First-principles data

[r²SCAN] BaO3 (barium oxide) [Aea2]: hydrostatic piezoelectric strain constant = 7.0 pC/N, minimum principal converse piezoelectric coefficient d with the field along the polar axis = -11.4 pC/N, largest shear piezoelectric strain constant = 20.1 pC/N, maximum thickness-shear electromechanical coupling coefficient k² = 9.7 %
[r²SCAN] DyCuSi (dysprosium copper silicide) [P63/mmc]: bulk modulus B = 103 GPa
[r²SCAN] ScV4C4H [I4/m], (100) surface: specific surface energy = 1.98 J m-2
[GGA-PBEsol] La8Mg [I4/mmm]: calculated band-gap energy = 0.00 eV
[r²SCAN+rVV10] Hf3Se2S [P-62m]: V/N = 18.4 Å³ per atom
[HSE] SrCaZnP2 [Cmc21]: V/N = 24.4 Å³ per atom
[r²SCAN] intermetallic La3Mg2 [I4/mmm] (remark: the magnetic order is undecided): largest site-resolved magnetic moment = 0.13 μ_B, net magnetization = 0.00 T, magnitude of the spin polarization at the Fermi level = 0.00 %, energy of the lowest non-ferromagnetic order relative to the ferromagnetic state = -2 meV per magnetic atom
[r²SCAN+rVV10] Ba4Zn4Sn19 [I-43m]: V/N = 30.4 Å³ per atom